BaCa(BO3)F in Cm
functional: r²SCAN
energy separation between the two highest valence bands: 0.48 eV

terbium iron silicide Tb₂FeSi₂ in C2/m
functional: r²SCAN
reflectance at a wavelength of 450 nm: 43 %
reflectance at a wavelength of 550 nm: 46 %
reflectance at a wavelength of 633 nm: 48 %
reflectance at a wavelength of 650 nm: 49 %

Ta₅Nb₂Co₆ intermetallic in R3̄m
functional: r²SCAN
electric field gradient Vzz at Nb: 0.77 ×10²¹ V/m²
(Vxx − Vyy)/Vzz at the Nb site: 0.52
Nb quadrupolar coupling constant CQ (absolute value): 5.96 MHz
max. NQR freq. (Nb): 0.971 MHz
electric field gradient Vzz at Co: 1.75 ×10²¹ V/m²
(Vxx − Vyy)/Vzz at the Co site: 0.36

K₂N₂SO₅ in Pnma
functional: r²SCAN
C11: 58.6 GPa
C12: 14.4 GPa
C13: 18.9 GPa
C22: 66.6 GPa
C23: 11.7 GPa
C33: 67.3 GPa

ordered Ga₀.₅Al₀.₅P in P4̄m2
functional: r²SCAN
average partial charge on gallium by Bader partitioning: 0.92 e
average partial charge on aluminum by Bader partitioning: 2.19 e
average partial charge on phosphorus by Bader partitioning: -1.55 e

bismuth copper indium selenide Bi₂CuInSe₅ in Cmc2₁
functional: r2SCAN+rVV10
electron effective mass m*: 0.20 m_e

In₃Au₂AgY₂Sr in Amm2
functional: r²SCAN
C11: 84.7 GPa
C12: 62.4 GPa
C13: 61.0 GPa
C22: 117 GPa
C23: 44.8 GPa
C33: 117 GPa

MgSeF₆ in P2₁/c
functional: r²SCAN
shortest Se–F distance: 1.94 Å
shortest Mg–F distance: 1.99 Å

SrMgPt2Zn2 in P-3m1
functional: r²SCAN
shear modulus: 29.3 GPa
Young's modulus E: 78.2 GPa
negative ratio of transverse to axial strain: 0.33
theoretical density: 8.82 g/cm3
bulk modulus: 74.1 GPa
A^U: 0.40

Y₆As₅F in C2/m
functional: r²SCAN
average volume per atom: 23.7 A^3/atom

ThTlTe₂Br in P2₁/m
functional: r2SCAN+rVV10 shifted to the HSE06 gap
index of refraction at 589 nm for light polarized perpendicular to the ab-plane: 2.77
refractive index n along [100] at λ = 589 nm: 3.16
nb(589 nm): 3.31

cobalt tantalum sulfide CoTa₃S₆ in P6₃22
functional: r²SCAN
average partial charge on cobalt by Bader partitioning: 0.88 e
average partial charge on tantalum by Bader partitioning: 1.72 e
average partial charge on sulfur by Bader partitioning: -1.01 e

lanthanum chromium ruthenium phosphide LaCrRuP₂ in I4̄m2
functional: r²SCAN
average volume per atom: 17.8 A^3/atom

Ba₃Zn₉Ga₂ intermetallic in Immm
functional: r²SCAN
average volume per atom: 23.6 A^3/atom

AlSrSbO₅ in C2/c
functional: HSE
theoretical min. direct gap: 4.83 eV
theoretical Eg (with SOC): 4.72 eV
theoretical min. direct gap (incl. SOC): 4.84 eV

Sc4NiRh2Ag in R-3m
functional: r²SCAN
average volume per atom: 17.1 A^3/atom

CuLiSbO₄ in Imma
functional: r2SCAN+U
electron occupation of the 3d subshell per copper atom: 9.2
copper 3d band centre (filled states only, valence band top at zero): -3.33 eV
electron occupation of the 5s subshell per antimony atom: 0.7
antimony 5s band centre (filled states only, valence band top at zero): -8.53 eV
electron occupation of the 5p subshell per antimony atom: 1.1
antimony 5p band centre (filled states only, valence band top at zero): -5.30 eV

Y₂RuGa₈ intermetallic in P4/mmm
functional: r²SCAN
real permittivity ε′ at 633 nm: -4.9
optical dielectric constant (imaginary part, 633 nm): 29

potassium thallium hafnium telluride KTlHfTe₃ in P2₁/m
functional: r2SCAN+rVV10
average volume per atom: 33.5 A^3/atom

neodymium nickel antimonide NdNiSb₂ in P4/nmm
functional: r²SCAN
average volume per atom: 23.6 A^3/atom

Y₂Mg₂Ni₁₅ intermetallic in R3̄m
functional: r²SCAN
magnetic moment per atom: 0.29 μB per atom

MgZnMn4S8 in C2/m
functional: r²SCAN
DOS at the Fermi level: 0.072 per eV per atom

ytterbium iridium boride YbIr₃B₂ in P6/mmm
functional: r²SCAN
formation enthalpy: -0.69 eV/atom

Pd₄Pt₅Ga₄ intermetallic in I4/m
functional: r²SCAN
electron occupation of the 4p subshell per gallium atom: 2.1
occupied Ga 4p band center relative to the Fermi level: -4.48 eV